Calculated properties

* Br-modified Ge(100) (1.6 Br atoms/nm² added to the clean p(2×2) buckled-dimer surface), recoil ejection of GeBr from the surface, T = 0 K, supercell area 1.28 nm², one trajectory following a 6.775 eV outward normal recoil of the whole GeBr species, with its Ge atom 2.18 Å deeper than the topmost atom and 3 Ge–Ge bonds to the surface: r2SCAN molecular dynamics GeBr displacement along the outward normal at t = 214.81 fs 3.54 Å, GeBr displacement along the outward normal at t = 286.25 fs 4.04 Å
* diamond (C), substitutional boron impurity paired with a substitutional oxygen impurity, global-minimum configuration found for each charge state: DFT-HSE06 V_rel (q = 0) 3.8 Å³, biaxial strain coefficient of the defect formation energy ((001) plane, tensile positive), lowest value over all orientations, charge state 0 -210 meV/%, largest (most positive or least negative) strain derivative of the formation energy among defect orientations, (001) biaxial tension, q = 0 -162 meV/%, lowest slope of formation energy vs. tensile strain among defect orientations, uniaxial stress along [110], charge 0 -190 meV/%, maximum ∂E_form/∂ε over orientations, uniaxial tension along [110] with lateral relaxation, charge state 0 -17 meV/%
* Mg-doped rock-salt CaO (4 Mg replacing Ca in 16 formula units), one fully relaxed SQS supercell, Cm symmetry, apc ≤ bpc ≤ cpc: r2SCAN+rVV10 (remark: not checked against measurements; includes local shifts around the defects) polar displacement parallel to a averaged over calcium sites 0.001 Å, polar displacement parallel to b averaged over calcium sites 0.001 Å, c component of the average Ca polar displacement 0.013 Å, ionic polarisation using formal charges 3.1 μC cm⁻²
* amorphous ternary oxide containing indium and gallium in a mole ratio of 1 to 2, Ga atom (with a share of the trapped electrons; neighbours O at 1.86, 1.93 and 2.12 Å; nearest metal In at 2.74 Å; 1.73 Å from the defect) at an O vacancy holding one H (charge -1; as H on metal; the missing O was bonded to 1 In and 2 Ga; nearest metals Ga at 1.7 Å, Ga at 1.9 Å, In at 2.2 Å, In at 3.2 Å and Ga at 3.5 Å): HSE06 on r2SCAN geometries (remark: such values missed their lab check; a learned potential made the glass; the structure isn't a minimum in HSE06; metals trap two of the electrons, and in HSE06 such forms are almost never as stable as charge +1) ⁷¹Ga C_Q -36.1 MHz, quadrupolar asymmetry parameter ηQ 0.58